First-principles data

Within r2SCAN on HSE06 geometries, the complex formed by chlorine on the oxygen site and a missing oxygen atom in monoclinic zirconia (charge 0, spin 1/2, on the O site with 3 Zr at a mean 2.09 Å and the O site with 3 Zr at a mean 2.09 Å, about C1 symmetry, nucleus: Zr with 7 O at 2.07 to 2.27 Å, 3.09 Å from the atom with the most spin) (remark: not checked against measurements) is found to have a CQ(⁹¹Zr) of -9.81 MHz.